DFT results

MS-PBEl gives a neutral Mg_{Zn} center (site 4 of 5) in Zn5MgSSe5 (space group Pm) (24-atom supercell, referenced to the pure elements) (remark: doubtful: it includes the strain energy of another functional's geometry) a formation enthalpy of -1.3 eV.

LDA predicts that a neutral Hg_{i} center in Zn3Hg4CdTe8 (space group Cmm2) (32-atom supercell, referenced to the pure elements) (remark: doubtful: it includes the strain energy of another functional's geometry) has a formation enthalpy of 1.3 eV.

r2SCAN predicts that a neutral V_{Cd} center in WSnCdO6 (space group P42nm) (36-atom supercell, referenced to the pure elements) has a formation enthalpy of 5.6 eV.

PBEsol gives a neutral Nb interstitial in YNbO4 (space group P2/c) (24-atom cell, from the pure elements) a formation enthalpy of 2.7 eV.

SOGGA gives a neutral B_{i} center in Pd3PtMg2 (space group Cmmm) (36-atom supercell, referenced to the pure elements) (remark: doubtful: it includes the strain energy of another functional's geometry) a formation enthalpy of 0.4 eV.

MACE-MPA-0 (machine-learned potential) gives a neutral Pd_{Hf} center in InPd6Hf (space group P4/mmm) (32-atom supercell, referenced to the pure elements) a formation enthalpy of 3.7 eV.

r2SCAN gives a neutral V_{Pd} center (next to 2 Fe and 10 Pd) in Pd7Fe (space group I4/mmm) (32-site supercell, μ_Fe at the Fe-rich limit) a formation enthalpy of 1.3 eV.

PET-OMat-S (machine-learned potential) predicts that a neutral V_{K} center in CaKAs (space group P4/nmm) (24-atom supercell, referenced to the pure elements) has a formation enthalpy of 1.4 eV.